Calculated properties

| formula | case | functional | remark | ²⁹Si a$_{iso}$ [MHz] | axial component b of the ²⁹Si hyperfine tensor (A∥ = a + 2b) [MHz] |
|---|---|---|---|---|---|
| 4H-silicon carbide | nearest-neighbor B$_\text{C}$–Be$_\text{Si}$ pair, 4H polytype, charge -2, spin 1/2, on the hexagonal site of Si and the quasi-cubic site of C, about Cs symmetry, nucleus: Si with 3 C at 1.89 to 1.91 Å and 1 B at 1.91 Å, 1.91 Å from the atom with the most spin | PBEsol on HSE06 geometries | the isotropic part lacks core polarization | 17.0 | 0.66 |